| Formula | Functional | Remark | Thermodynamic energy threshold E_thr at 0 K [eV] |
|---|---|---|---|
| gas-phase reaction e + GeO(OH)2 → OH⁺ + GeO(OH) + 2e | CCSD(T)//ωB97X-D3(BJ) | not checked against measurements | 16.96 |
| gas-phase dissociative ionization e⁻ + MgCl(OEt) → Mg(OEt)⁺ + Cl + 2 e⁻ | PBE0-D3(BJ)//ωB97X-D3(BJ) | not checked against measurements | 12.02 |